DFT results

* SnSiSeTe monolayer of the SnS structure type whose top side carries Si and Se and whose bottom side carries Sn and Te, polar displacement along the cell diagonal, own relaxed lattice: r2SCAN+rVV10 (remark: not checked against measurements; the gap closes away from the polar form, so it's sensitive to the k-mesh) total-energy difference E − E(polar) 100.95 meV per 4-atom cell
* am-HfO2 with a surface F concentration of 6.7 at./nm², reacted SiCl4 (split into Cl3Si (on O) and Cl (on Hf)), coverage = 0.84/nm2: r2SCAN on r2SCAN+rVV10 geometries (remark: one small patch, and a learned potential made the glass; the surface is metastable, as it has a lower form; other products may be lower) ΔVL on adsorption with respect to the adsorbate-free substrate 0.34 eV
* ordered Hf0.5Zr0.5O2 (Pc, no. 7), (Al_Hf–W_Hf) defect complex, polar orthorhombic phase, Hf and Zr in alternate (001) planes, charge -2, spin 3/2, about C1 symmetry, nucleus: O with 1 Al at 1.87 Å and 2 Zr at 2.01 to 2.15 Å, 3.06 Å from the atom with the most spin: r2SCAN on HSE06 geometries ¹⁷O quadrupole coupling constant -1.13 MHz, local spin population from Voronoi analysis 0.036 electrons
* initially bare MgO(100), then modified (O replaced by 2 Cl: 0.7 per nm²), recoil ejection of Mg from the surface, kick along the outward normal to the Mg atom, which has 4 Mg-O and 1 Mg-Cl bonds to the surface and lies 2.45 Å below the highest atom, 1.41 nm² cell at 0 K: PBEsol on r2SCAN geometries (remark: not checked against measurements) unrelaxed removal energy of neutral Mg (all atoms fixed) 9.91 eV
* NbC (Fm-3m), Mn migration by the vacancy mechanism, on C's site, paired with a vacancy of C: PBEsol on r2SCAN geometries (remark: not checked against measurements; the ideal crystal is unstable in this method; activation energies built on it missed their lab check) Em (3D) 2.13 eV, energy of the highest solute–vacancy exchange transition state above the lowest-energy solute–vacancy pair 0.99 eV
* amorphous gallium zinc oxide with an atomic Ga:Zn ratio of 1:2, O atom (bonded to 1 Ga and 3 Zn; 2.68 Å from the defect) at an O vacancy holding one H (charge +1; as H on metal; the missing O was bonded to 4 Zn; nearest metals Zn at 1.7 Å, Zn at 2.0 Å, Zn at 2.2 Å, Zn at 2.7 Å and Zn at 3.2 Å): DFT (r2SCAN) (remark: not checked against measurements; a learned potential made the glass; without the cell's charged background, about 0.2 eV higher per unit of positive charge; with the core hole its sign may differ) initial-state chemical shift of the O 1s binding energy from its mean in the defect-free film 0.45 eV, ΔEB(O 1s, initial state) with respect to the same site in the defect-free cell 0.01 eV
* AlH(CH3)2* dissociation to Al(CH3)2* and H* on the Al/Sc-terminated Al3Sc(111) surface at a preadsorbed Cl coverage of 8.6 nm⁻², cell cross-section 1.16 nm^2: optB88-vdW//rev-vdW-DF2 (remark: this method puts whole depositions too far uphill; the layer rearranges into a higher form than its reference, and a lower one may exist) reaction energy with each species adsorbed separately -0.36 eV
* surface reaction SiI3N(CH3)2(ad) → N(CH3)2(ad) + SiI3(ad) on Si-terminated MoSi2(10-11) (hexagonal phase): RPBE//rev-vdW-DF2 Ea,app (from the gas-phase reactant) 1.88 eV
* chlorine incorporated in place of oxygen in an amorphous oxide of In, Ga and Zn in the atomic ratio 2:1:1, average over sites: HSE06 (relaxed in HSE06) (remark: a learned potential made the glass; not checked against measurements; the sites that gave a value needn't be typical) energy change on filling the oxygen vacancy from ½Cl2 (charge 0 before and +1 after, Fermi level at the conduction band edge, negative if favourable) -1.60 eV, energy change on filling the oxygen vacancy from ½Cl2 (charge +2 before and +1 after, Fermi level at the conduction band edge, negative if favourable) -1.78 eV
* amorphous InGaZnO_x (In/Ga/Zn molar ratio 3/1/1), Zn atom (bonded to 4 O; 2.90 Å from the defect) at an O vacancy (charge +2; the missing O was bonded to 3 In and 1 Zn; nearest metals In at 2.2 Å, In at 2.4 Å, Zn at 2.7 Å, In at 2.7 Å and Zn at 2.9 Å): DFT (r2SCAN) (remark: not checked against measurements; a learned potential made the glass; without the cell's charged background, about 0.2 eV higher per unit of positive charge; with the core hole its sign may differ) initial-state chemical shift of the Zn 1s binding energy from its mean in the defect-free film 0.19 eV, ΔEB(Zn 1s, initial state) with respect to the same site in the defect-free cell 0.05 eV
* WO3 (amorphous), one N2 molecule, static structure, most stable location in one simulation box, center-to-nearest-atom distance in undisturbed glass: 2.48 Å, shortest contact: N···W 2.66 Å: r2SCAN+rVV10 (remark: a learned potential made the glass; bonds of the glass change; its cells are open ones, with large voids; counted from a lower form of the glass) overall charge on the molecule by Bader partitioning 0.02 e, intramolecular bond distance 1.111 Å, maximum atomic displacement of the glass 0.53 Å, distortion energy of the glass matrix 0.12 eV
* amorphous indium zinc oxide with an atomic In:Zn ratio of 1:2, Zn atom (bonded to 4 O; 3.56 Å from the defect) at an O vacancy (charge +2; the missing O was bonded to 1 In and 3 Zn; nearest metals Zn at 2.3 Å, In at 2.4 Å, Zn at 2.8 Å, Zn at 2.9 Å and Zn at 3.0 Å): LAK on r2SCAN geometries (remark: such values missed their lab check; a learned potential made the glass; the sign means little, as η is near 1) ⁶⁷Zn quadrupolar coupling constant C_Q 21.2 MHz
* amorphous indium gallium oxide with an atomic In:Ga ratio of 1:2, Ga atom (neighbours O at 1.86, 1.88, 1.89 and 2.05 Å; H at 1.70 Å; nearest metal Ga at 2.78 Å; 1.7 Å from the defect) at an O vacancy holding one H (charge +1; as H on metal; the missing O was bonded to 1 In and 3 Ga; nearest metals Ga at 1.9 Å, Ga at 1.9 Å, Ga at 2.2 Å, In at 2.3 Å and Ga at 3.4 Å): DFT (r2SCAN) (remark: such values missed their lab check; a learned potential made the glass) ⁷¹Ga quadrupole coupling C_Q (eQV_zz/h) -21.3 MHz, quadrupolar asymmetry 0.31
* Nb substituting for Mo next to P substituting for S in free-standing single-layer 2H-MoS2: hybrid DFT (HSE06) (remark: such sites, shapes and spins missed their lab check) P Bader charge, charge state -1 -0.49 e, net spin magnetic moment (q = -2) 0.0 μ_B, Nb–S bond length to the nearest neighbor (q = -2) 2.44 Å, Nb Bader charge, charge state -2 1.63 e, P–Mo bond length to the nearest neighbor (q = -2) 2.44 Å, P Bader charge, charge state -2 -0.57 e
* amorphous gallium zinc oxide with an atomic Ga:Zn ratio of 1:1, Ga atom (bonded to 4 O at 1.80 to 1.89 Å), pristine, quenched model 8: HSE06 on r2SCAN geometries (remark: such values missed their lab check; a learned potential made the glass) ⁷¹Ga quadrupole coupling C_Q (eQV_zz/h) -17.6 MHz
* baddeleyite (ZrO2), point defect N_i, spin-polarized, total moment 0 μB at charge state +1 and 1 μB at charge state 0, not the lowest-energy structure but a metastable one at charge state +1: hybrid DFT (HSE06) (remark: a lower electronic state was found; one charge is never the lowest (negative U); the carrier changes its orbital on the way; one vibration describes it poorly; from an extrapolated curve; such barriers missed their lab check, and real ones can be far lower) classical thermal barrier for electron capture from the 1D configuration-coordinate model, starting charge state +1 0.36 eV
* O vacancy with one H inside, in amorphous SnZnO (cation ratio Sn:Zn = 2:1): DD-PBE0 (remark: a learned potential made the glass; not checked against measurements) SD over sites of the vacancy-filling reaction energy per H atom, H2 gas as source, charge 0 before and +1 after filling, EF = E_CBM 0.49 eV, SD over sites of the vacancy-filling reaction energy per H atom, H2 gas as source, charge +2 before and +1 after filling, EF = E_CBM 0.43 eV
* zinc-blende InP (F-43m), Be on In's site, charge -1, Td symmetry, local vibrational mode: the 2nd highest of 2, 3-fold degenerate, in a phonon gap: PBEsol at r2SCAN's lattice (remark: its lab check passed, but had no case like this) harmonic vibrational frequency (64-site supercell, single k-point) 235 1/cm
* a-SiO2 slab carrying 1.4 free OH per nm² of surface, etch step (*O)Si(OH)3 + H2O(g) + H2O(g) → *OH + H2O(g) + Si(OH)4(g) (H2O breaking the last Si-O back bond, with a second H2O as the proton's relay; once the site has reacted with 2 H2O), Si site, reactant r(Si-O) = 1.62, 1.63, 1.63, 1.64 Å, rupture of the 1.64 Å bond, A_cell = 1.45 nm²: r2SCAN+rVV10 (remark: this method missed its lab check on barriers; a higher saddle may lie on the way; one patch of a glass that a learned potential made; one site of one small amorphous model; the barrier may be largely the molecule's release from another site; the surface is metastable, as it has a lower form) reaction barrier measured from the adsorbed initial state 2.29 eV, ΔETS vs. isolated reactants -0.14 eV, activation energy of the reverse reaction starting from the adsorbed products 0.72 eV, overall energy barrier (largest increase from any state to a subsequent one, including desorption) 3.30 eV
* ligand-exchange pathway from NbBr5 + BCl3 to NbBr4Cl + BBrCl2 in the gas phase: ωB97M-V//ωB97X-D3(BJ) (remark: not checked against measurements) 298 K enthalpy of the transition structure for elementary step 1 of 2 on the singlet PES relative to infinitely separated reactants 4.4 kJ/mol
* cubic Mo (Im-3m, no. 229), (100) cleavage through a layer of substitutional Cr on Mo sites, chromium sheet concentration 2.52/nm², equivalent to 1 in every 4 primitive planar cells, neutral supercell, to be split at an interlayer distance of 1.58 Å, Cr in the still intact crystal: DFT (r2SCAN) (remark: r2SCAN probably overstates the clean faces' magnetism) Bader charge on Cr 0.25 e, d_min(Cr-Mo) 2.714 Å, magnetic moment on the Cr atom 1.31 μ_B, sheet-normal dilatation -0.04 Å
* Si(100)-(2×1) with the dangling bond of each dimer atom saturated by H, band of the Hf-N stretch of N bonded to two C and Hf (mixed with the rock of CH3 bonded to C; skeletal bend at N bonded to two C and Hf; one mode per cell) at the reacting site after the step Si-H* + Hf(NEt2)4 → Si-Hf(NEt2)3* + HNEt2, supercell cross-section 1.2 nm²: DFT-PBEsol (remark: the product may have lower forms) mean bond distance of the stretching bonds 2.008 Å
* the reaction Cu(P(CH3)3)(acac)* → Cu(acac)* + P(CH3)3* on Al-terminated θ-CuAl2(001) precovered with 5.5 C2H5 per nm², 1.83 nm² cell, acac: acetylacetonate: RPBE//rev-vdW-DF2 (remark: the surface itself rearranges; an adsorbed state may be short-lived; it may split as it lands; the layer rearranges into a higher form than its reference, and a lower one may exist; a lower path, on which other bonds change too, may exist; the reactant is unbound in this method, so this means little) barrier height from the adsorbed reactant to the transition state 3.12 eV
* rhombohedral Bi2Se3 (R-3m, no. 166), point defect Gd_Bi: r2SCAN+rVV10 Q_Bader(Gd), q = 0 1.85 e